First-principles data

Calculations on an inhibitor layer of butanethiol (bound by BuSH + F* → C4H9S* + HF) on a-HfO₂ surface covered with fluorine at 6.7 atoms/nm² (1.19 nm² cell) with rev-vdW-DF2//r²SCAN+rVV10 (remark: r2SCAN+rVV10 missed its lab check on layers' densities and losses; one patch of a glass that a learned potential made; sensitive to the site; the slab has a lower form; this layer may not form) yield a ΔE_rxn per added molecule, 0 → 0.8 nm⁻² of 0.11 eV, a ΔE_rxn per added molecule, 0.8 → 1.7 nm⁻² of 0.25 eV, a ΔE_rxn per added molecule, 1.7 → 2.5 nm⁻² of 0.21 eV and a ΔE_rxn per added molecule, 2.5 → 3.3 nm⁻² of 0.68 eV. Calculations on an inhibitor layer of ethanethiol (bound by EtSH → C2H5S* + ½ H2) on bare W(110) (1.48 nm² cell) with rev-vdW-DF2//r²SCAN+rVV10 (remark: r2SCAN+rVV10 missed its lab check on layers' densities and losses) yield a ΔE_rxn per added molecule, 0 → 0.7 nm⁻² of -2.48 eV, a ΔE_rxn per added molecule, 0.7 → 1.3 nm⁻² of -2.49 eV, a ΔE_rxn per added molecule, 1.3 → 2 nm⁻² of -2.42 eV, a ΔE_rxn per added molecule, 2 → 2.7 nm⁻² of -2.45 eV, a ΔE_rxn per added molecule, 2.7 → 4 nm⁻² of -2.35 eV and a ΔE_rxn per added molecule, 4 → 4.7 nm⁻² of -2.19 eV. With optB88-vdW//r²SCAN+rVV10, we obtain for an inhibitor layer of hexafluoroacetylacetone (enol) (bound by Hhfac + OH* → C5HO2F6* + H2O) on amorphous SiO₂ surface with an OH density of 4.1 nm⁻² (1.45 nm² cell) (remark: r2SCAN+rVV10 missed its lab check on layers' densities and losses; one patch of a glass that a learned potential made; the full layer is unfavourable at 200 °C and 100 Pa; the slab has a lower form; this layer may not form) a ΔE_rxn per added molecule, 2.1 → 2.8 nm⁻² of 0.25 eV and a ΔE_rxn per added molecule, 2.8 → 3.4 nm⁻² of 0.70 eV. Calculations on an inhibitor layer of 1-hexene (bound by BuCHCH2 → C6H11* + ½ H2) on bare Cu(111) slab (1.48 nm² cell) with RPBE//r²SCAN+rVV10 (remark: r2SCAN+rVV10 missed its lab check on layers' densities and losses) yield a ΔE_rxn per added molecule, 0 → 0.7 nm⁻² of 1.41 eV, a ΔE_rxn per added molecule, 0.7 → 1.3 nm⁻² of 1.47 eV and a ΔE_rxn per added molecule, 1.3 → 2 nm⁻² of 1.60 eV. Calculations on an inhibitor layer of 1-octanethiol (bound by OctSH + OH* → C8H17S* + H2O) on amorphous Al₂O₃ surface with an OH density of 7.2 nm⁻² (1.11 nm² cell) with ωB97M-V//r²SCAN+rVV10 (remark: r2SCAN+rVV10 missed its lab check on layers' densities and losses; one patch of a glass that a learned potential made; the full layer is unfavourable at 200 °C and 100 Pa; the slab has a lower form) yield a ΔE_rxn per added molecule, 3.6 → 4.5 nm⁻² of 0.13 eV and a ΔE_rxn per added molecule, 4.5 → 5.4 nm⁻² of 0.27 eV. With BEEF-vdW on rev-vdW-DF2 geometries, we obtain for an ordered monolayer of the alcohol C18H38O (R-OH → RO* + ½ H2, R = octadecyl) on unmodified molybdenum (110) (remark: not checked against measurements; a small difference, which magnifies errors) a differential reaction energy per molecule from 3.58 to 4.09 molecules/nm² (negative = favorable) of -2.5 eV and a differential reaction energy per molecule from 4.09 to 4.77 molecules/nm² (negative = favorable) of -2.2 eV.